Within HSE06, defect complex V_O + 2 H near the heterointerface of an amorphous HfO₂ film on amorphous SiO₂ (2.0 Å into the a-HfO₂ from interface 1) (remark: one site in one model; the passivant doesn't stay bonded at the defect; the defect moves or rebonds away from this site; an unsure charge correction; this method missed its lab check) is found to have a thermodynamic transition level ε(+4/+2) relative to the valence band maximum of amorphous HfO₂ of 2.57 eV. H-decorated O vacancy near the interface of amorphous HfO₂ on amorphous Al₂O₃ (0.9 Å into the a-HfO₂ from interface 1) was studied in TASK (remark: one site in one model; a metastable level in HSE06; the glass itself may hold the carrier; the passivant doesn't stay bonded at the defect; includes a wider rearrangement of the stack; the same calculation in HSE06 missed its lab check), where its thermodynamic transition level ε(+3/+2) relative to the valence band maximum of amorphous HfO₂ equals 4.88 eV and its thermodynamic transition level ε(+2/+1) relative to the valence band maximum of amorphous HfO₂ equals 0.40 eV.